Simulation summary

formula & symmetry & system & method & result \\
\hline
CuInSe2 & P-4m2 & +3% biaxial strain in the (001) plane & r2SCAN meta-GGA & energy relative to the unstrained cell 8.184 meV/atom; mean in-plane stress, positive in tension 1.819 GPa \\
Ge1 Si1 Sn2 & R3m, #160 & -3% biaxial strain in the (0001) plane & DFT (PBEsol) & energy relative to the unstrained cell 22.31 meV/atom; mean in-plane stress, positive in tension -4.311 GPa \\
Al2 In1 P3 & P6$_3$22, #182 & -1.2% biaxial strain in the (10-10) plane & PET-OMAD-S (machine-learned potential) & energy relative to the unstrained cell 2.274 meV/atom; mean in-plane stress, positive in tension -1.769 GPa \\
Al1 Ga1 P2 & P$\bar{4}$m2, #115 & -0.8% biaxial strain in the (110) plane & r2SCAN meta-GGA & energy relative to the unstrained cell 1.324 meV/atom; mean in-plane stress, positive in tension -1.221 GPa \\
Mg4 S1 Se3 & Pm$\bar{3}$m, #221 & -0.8% uniaxial strain along [110] & r2SCAN meta-GGA & energy relative to the unstrained cell 0.499 meV/atom; uniaxial stress, positive in tension -0.991 GPa \\
Bi1 Br6 Cs1 Li2 & R$\bar{3}$, #148 & +1% biaxial strain in the (10-10) plane, other dimensions held & r2SCAN meta-GGA & energy relative to the unstrained cell 0.641 meV/atom; mean in-plane stress, positive in tension 0.268 GPa \\
Hf3 O8 Sn1 & I$\bar{4}$2m, #121 & +2.4% biaxial strain in the (001) plane & mBEEF & energy relative to the unstrained cell 20.09 meV/atom; mean in-plane stress, positive in tension 12.32 GPa \\
fcc iridium & - & +0.8% biaxial strain in the (111) plane & MEAM (force field) & energy relative to the unstrained cell 4.481 meV/atom; mean in-plane stress, positive in tension 6.206 GPa \\